crystal & system & theory & remark & E_vac(modified) − E_vac(unmodified), each relative to the potential deep in the slab [eV] \\
\hline
rearranged F-bearing amorphous HfO2 surface in which 0.8 O atoms per nm² have each been replaced by 2 F & 1.20 nm² supercell & HSE06//r2SCAN+rVV10 & one patch of a glass that a learned potential made & -0.28 \\
HBr-adsorbed rutile TiO2(110) (surface density 1.7 HBr nm⁻², no preadsorbed species) & 1.15 nm² supercell & rev-vdW-DF2//r2SCAN+rVV10 & sensitive to the slab's thickness & 0.22 \\
Si(100)-(2×1), with one H on each dimer atom, after replacing 6.8 H per nm² by Br & 1.18 nm² cell & r2SCAN+rVV10 & this method missed its lab check on level shifts & 0.84 \\
initially clean Ge(100)-p(2×2) with buckled dimers after adsorption of 4.7 H atoms per nm² & 1.28 nm² supercell & RPBE//r2SCAN+rVV10 & r2SCAN+rVV10 missed its lab check on level shifts & -0.04 \\